Calculated properties

Compound  Symmetry  Theory  net magnetic moment μ [μ_B/atom]
LuNpOP  Pmc2₁, orthorhombic  r2SCAN meta-GGA  0.00
Cu3Au-type InLa₃  -  r2SCAN meta-GGA  0.23